Calculated properties

r2SCAN predicts that Sc4Ir3Cd2 [I4/mmm, #139] has a formation energy per atom of -0.84 eV/atom.
r2SCAN gives TaPt7 [P-6m2] a formation energy per atom of -0.35 eV/atom.
rev-vdW-DF2 predicts that PtGe2Te2I2Br2 [P-3m1, #164] has a formation energy per atom of -0.41 eV/atom.
PBEsol gives Ba4PbAcIn2O10 [P4/mmm, #123] a formation energy per atom of -2.25 eV/atom.
r2SCAN+rVV10 gives PbZn(BO3)2 [P2/c] a formation energy per atom of -1.82 eV/atom.
r2SCAN+rVV10 predicts that TlRhO2(OH)2 [C2/c, #15] has a formation energy per atom of -0.96 eV/atom.
r2SCAN gives Li2Al2TiSi3O12 [P21] a formation energy per atom of -3.03 eV/atom.
r2SCAN+rVV10 predicts that Na4Ag2FeCl8 [I4/mmm, #139] has a formation energy per atom of -1.55 eV/atom.
r2SCAN+rVV10 gives Bi14SnTcAs8S12 [P3m1, #156] a formation energy per atom of -0.20 eV/atom.
r2SCAN predicts that Er2Pd6Be [Fm-3m, #225] has a formation energy per atom of -0.95 eV/atom.
r2SCAN gives SrYTe2 [R-3m, #166] a formation energy per atom of -1.76 eV/atom.
r2SCAN+U predicts that orthorhombic CaTiO3 [Pnma, #62] has a formation energy per atom of -3.46 eV/atom. Experimentally, it has a formation enthalpy of -1658.5 kJ/mol (298 K).
r2SCAN+rVV10 predicts that Ag [Pmm2, #25] (spin-paired calculation) has a formation energy per atom of 0.06 eV/atom.
r2SCAN+U+rVV10 gives Cs2Y2Ti3O10 [C2/c, #15] a formation energy per atom of -3.30 eV/atom.
r2SCAN+rVV10 predicts that TiS5 [Cmcm, #63] has a formation energy per atom of -0.67 eV/atom.
r2SCAN+rVV10 gives Cs2Cd3S4 [Ibam] a formation energy per atom of -1.07 eV/atom.
r2SCAN gives Zr4TlC2 [P6_3/mmc, #194] a formation energy per atom of -0.74 eV/atom.
r2SCANh predicts that Lu15MgTi7TaO40 [P1, #1] has a formation energy per atom of -3.61 eV/atom.
r2SCAN predicts that Ba3TiO5 [P4/ncc] has a formation energy per atom of -3.18 eV/atom.
HSE06+D3 predicts that Cd5Zn(SH)S5Cl [Cmc2_1, #36] has a formation energy per atom of -0.76 eV/atom.
HSE06 predicts that MgTa2O6 [C2/m] has a formation energy per atom of -2.89 eV/atom.
r2SCAN predicts that RbBaScMoO6 [F-43m] has a formation energy per atom of -2.84 eV/atom.
r2SCAN gives CoNi3 [I4/mmm] a formation energy per atom of 0.01 eV/atom.
r2SCAN gives ZrPtIn [P-62c, #190] a formation energy per atom of -0.93 eV/atom.
r2SCANh gives LiBeAl3Si33C36 [Cm] a formation energy per atom of -0.26 eV/atom.
r2SCAN predicts that W3Te2Se4 [C2/m, #12] has a formation energy per atom of -0.40 eV/atom.
r2SCAN predicts that Ag35Se [P-6m2, #187] has a formation energy per atom of 0.01 eV/atom.
r2SCAN predicts that Ti2V4N5 [Cmmm, #65] has a formation energy per atom of -1.44 eV/atom.
r2SCAN+D4 predicts that RaZnAlSbTe2 [P222_1, #17] has a formation energy per atom of -0.85 eV/atom.
r2SCAN gives Mg2Pd6B [P6_3mc, #186] a formation energy per atom of -0.56 eV/atom.
r2SCAN predicts that Al2(TeO3)3 [P6_3/m, #176] has a formation energy per atom of -1.87 eV/atom.
r2SCAN+rVV10 gives LaGe2 [P6/mmm, #191] a formation energy per atom of -0.73 eV/atom.